Computed values

SevenNet-l3i5 (machine-learned potential) gives SrHfO2F2 (space group R3m) a volume per atom of 13.6 Å³ per atom.
GGA-PBE gives a 2D sheet of Ga2SeS (strained +1% along both in-plane axes) an electron band mass of 0.19 m_0.
revPBE+D3(BJ) gives Ga2Al3As5 (space group I-4m2, tetragonal) (biaxially strained by -0.8% in the (001) plane) an orientationally averaged effective hole mass (harmonic average) of 0.198 m_0, a strain energy Es of 1.038 meV per atom and an average in-plane stress (tensile positive) of -0.940 GPa.
PET-MAD-S 1.6 (machine-learned potential) gives Mg2BVO6 (space group R3, rhombohedral) a lowest optical-branch frequency at the BZ center (negative for an imaginary mode) of 211.7 cm^-1.